Calculated properties

Task: estimate the DFT (r2SCAN) result for the (N_{C} + Ti_{Si}) complex in 4H-SiC (polytype 4H, defect charge +1, positions: C (4-fold Si coordination, 1.88-1.90 Å) and Si (4-fold C coordination, 1.88-1.89 Å)) (remark: such values missed their lab check).
Answer: initial-state Si 2p core-level binding energy shift relative to the pristine crystal for an atom 2.3 Å from the defect center 0.99 eV, initial-state chemical shift of the Si 2p binding energy with respect to the defect-free host, averaged over 2 atoms located 2.4 Å from the center of the defect 0.98 eV, initial-state C 1s core-level binding energy shift relative to the pristine crystal for an atom 2.5 Å from the defect center 0.22 eV, initial-state chemical shift of the C 1s binding energy with respect to the defect-free host, averaged over 2 atoms located 2.6 Å from the center of the defect 0.20 eV, initial-state C 1s core-level binding energy shift relative to the pristine crystal for an atom 2.9 Å from the defect center 0.74 eV and initial-state chemical shift of the C 1s binding energy with respect to the defect-free host, averaged over 4 atoms located 3.2 Å from the center of the defect 0.55 eV

Q: What does DFT (r2SCAN) give for the (Si_{N} + Ti_{Si}) complex in beta-Si3N4 (+1 charge state, on the 3-fold coordinated N site (N–Si = 1.73 Å)) (remark: such values missed their lab check; the frozen core may make Si's shifts 10 to 20% too large)?
A: The initial-state Si 2p core-level binding energy shift relative to the pristine crystal for an atom 3.8 Å from the defect center is 0.92 eV and the initial-state Si 2p core-level binding energy shift relative to the pristine crystal for an atom 3.9 Å from the defect center is 0.90 eV.

Task: estimate the DFT (r2SCAN) result for Mg on Si's site next to interstitial Li in α-quartz SiO2 [P3221] (charge -1) (remark: such values missed their lab check).
Answer: initial-state Si 2p core-level binding energy shift relative to the pristine crystal for an atom 4.0 Å from the defect center -0.04 eV and initial-state Si 2p core-level binding energy shift relative to the pristine crystal for an atom 4.1 Å from the defect center -0.30 eV

Q: What does DFT (r2SCAN) give for the (Si_{Hf} + Ti_{Hf}) complex in zircon-type HfSiO4 (charge state 0) (remark: such values missed their lab check; the frozen core may make Si's shifts 10 to 20% too large)?
A: The initial-state Si 2p core-level binding energy shift relative to the pristine crystal for an atom 2.0 Å from the defect center is 2.64 eV, the initial-state Si 2p core-level binding energy shift relative to the pristine crystal for an atom 3.5 Å from the defect center is 0.54 eV and the initial-state Si 2p core-level binding energy shift relative to the pristine crystal for an atom 4.0 Å from the defect center is 0.41 eV.